DFT results

DFT-PBEsol run on Bi [Im-3m] finished: unit-cell parameter a = 3.915 angstrom, theoretical density = 11.56 g/cm^3, ⟨d_NN⟩ = 3.391 angstrom, average bond length from Bi to its 8 closest atoms = 3.391 angstrom [measured: Bi (α, R-3m): density 9.808 g/cm³]
DFT-PBE run on Au, (111) film, approximately 9 Å thick finished: calculated band gap = 0.0 eV